Simulation summary

[DFT-PBEsol] V2CdCaO7 (#5): Debye temperature Θ_D from the average sound velocity = 373.3 K
[MS2] In2CN2O2 (#194): ΔE_f = -0.72 eV atom⁻¹
[DFT-HSE06] Ag3PdLa4 (#25), biaxial ε_∥ = -0.75%, (001) plane: mean atomic volume = 28.3 A^3/atom
[r2SCAN+rVV10] Pb2SeBr2 (#166), -3.6% [1-100] uniaxial strain: mean atomic volume = 32.3 A^3/atom